According to r2SCAN + Landauer transport, C at the Σ5 (310)[001] symmetric tilt grain boundary in bcc W (interstitial, 1.26 solute atoms per nm²) (remark: this method missed its lab check on pure metals' clean boundaries; may not be converged) has a RA_doped − RA_clean of -0.010 fΩ m², an area-specific resistance of 1.13 fΩ m², an average reflection probability R of 49.5 % and a Landauer conductance divided by cross-sectional area of 0.4395 ×10¹⁵ S/m².
At the r2SCAN + Landauer transport level, Ta at the Σ3 (111)[1-10] symmetric tilt grain boundary (coherent twin) in fcc Ir (substituting for Ir, 1.3 solute atoms per nm²) (remark: this method missed its lab check on pure metals' clean boundaries; may not be converged) shows a RA_doped − RA_clean of 0.0857 fΩ m², an area-specific resistance of 0.184 fΩ m², an average reflection probability R of 25.8 % and a Landauer conductance divided by cross-sectional area of 1.404 ×10¹⁵ S/m².